Calculated properties

| Compound | Space group | Case | Functional | N(E) within ~0.4 eV of EF [states/eV per atom] |
|---|---|---|---|---|
| Ag3Zn3Al | P63/m | neutral Al-on-Zn antisite, 28-atom cell | HSE06 hybrid DFT | 0.215 |